compound & symmetry & method & average La vibrational frequency ωav [1/cm] & average Ir vibrational frequency ωav [1/cm] & average F vibrational frequency ωav [1/cm] \\
\hline
IrLaF7 & P2_1/c, no. 14 & r2SCAN & 143 & 196 & 296 \\